crystal  symmetry  theory  result
rhombohedral cesium lead bismuth antimonide (Cs7Pb2Bi3Sb6)  R3m, no. 160  r²SCAN+rVV10  ρ 6.25 g/cm³; cohesive energy (E_coh) 2.45 eV/atom; density of states at the Fermi level 0.282 per eV per atom
orthorhombic AlP2O5N  F222, no. 22  DD-r²SCANH  bandgap difference (lowest direct − fundamental, DD-r2SCANH) 0.05 eV
rhombohedral calcium manganese oxide (Ca5Mn2O7)  R-3m, no. 166  r²SCAN+U  maximum local moment m_max 4.31 Bohr magnetons; spontaneous magnetization 0.00 T; ferromagnetic stabilization energy relative to the lowest competing magnetic order -38 meV per magnetic atom
tetragonal titanium nitride fluoride (TiNF)  P4/nmm, no. 129  HSE06  calculated minimum direct energy gap 2.31 eV; ρ 3.64 g/cm³